According to SOGGA, a thin (110)-oriented layer of MgZrZn$_2$ (t ≈ 12 Å, outermost Mg atoms replaced with Hf) has a density of states within about 0.2 eV of the Fermi level of 0.701 states/eV per atom.
According to r²SCAN, the (11-20) surface of PtNiO2 (R-3m) (8.5 Å film) (remark: not the ground state) has a density of states within about 0.2 eV of the Fermi level of 0.391 states/eV per atom, a spin polarisation near the Fermi level of 78.86 % and a largest spin moment on one atom of 1.345 μB.